First-principles data

| Compound | Case | Theory | Remark | d_min(H···O) for O-H···O hydrogen bonds donated by the surface [angstrom] |
|---|---|---|---|---|
| 2,2,6,6-tetramethyl-3,5-heptanedione (enol) adsorbed on amorphous SiO2 with 2.1 OSiMe3 and 2.1 OH per nm² | coverage 0.69 per nm², intact | r²SCAN+rVV10 | distant slab atoms move, so it may depend on the cell's size; one small patch, and a learned potential made the glass; the surface is metastable, as it has a lower form; at best metastable, as a reacted form is lower in r2SCAN+rVV10 | 1.70 |